formula; case; theory; remark; result
CO₂ adsorbed on the Co/Si-terminated CoSi₂(110) surface; -; optB88-vdW//rev-vdW-DF2; the same calculation in rev-vdW-DF2 missed its lab check; "surface binding energy of the adsorbate, E_b (negative if bound) -0.64 eV; formation energy relative to H₂O(g), CH₄(g) and H₂(g) 1.23 eV"
non-crystalline In–Ga–Zn oxide with [In]:[Ga]:[Zn] = 1:2:1; "O atom (bonded to 1 In, 1 Ga and 2 Zn; 3.76 Å from the defect) at an O vacancy (charge +2; the missing O was bonded to 1 In and 2 Ga; nearest metals In at 1.8 Å, Ga at 2.1 Å, Ga at 2.9 Å, Zn at 3.2 Å and Ga at 3.3 Å)"; LAK on r2SCAN geometries; "such values missed their lab check; a learned potential made the glass"; ¹⁷O quadrupole coupling C_Q (eQV_zz/h) -3.26 MHz
cleavage of the Si–O bond by aqueous OH⁻ in the Si(OH)₃-OSi(OH)F₂ cluster model of SiO₂; microsolvated by 3 extra waters, 1 mol/L etchant, associative route; r2SCAN-D4/SMD//B3LYP-D4; this method missed its lab check; "Gibbs free energy of the reactant complex relative to the separated reactants at 25 °C -57.6 kJ mol⁻¹; relative Gibbs free energy of TS1 (Si-O bond forming and 2 H transfers, 25 °C, separated reactants set to zero) 6.0 kJ mol⁻¹; free energy of the adduct intermediate relative to the isolated reactants at 25 °C -24.4 kJ mol⁻¹; G(TS2) − G(separated reactants) for the Si–O bond-breaking step at 25 °C -3.0 kJ mol⁻¹; ΔG(separated reactants → product complex) at 25 °C -49.2 kJ mol⁻¹"
perovskite cell of 8 CaTiO₃ units with 2 of its titanium atoms replaced by tin; SG P21, 1 SQS cell, unstressed; r2SCAN+rVV10; not checked against measurements; "effective number of nearest neighbors around Sn 6; maximum tin offset with respect to its site in the ideal structure 0.01 Å; average Ti–ligand bond length 1.958 Å; shortest Ti bond length 1.890 Å; effective number of nearest neighbors around Ti 5.9; maximum titanium offset with respect to its site in the ideal structure 0.07 Å"